First-principles data

Cs4RbF5 in C2/m by PET-MAD-S 1.6 (machine-learned potential) -> bulk modulus B 24 GPa
TaLi₂SbO₆ in R-3 by GGA-PBE -> bulk modulus B 150 GPa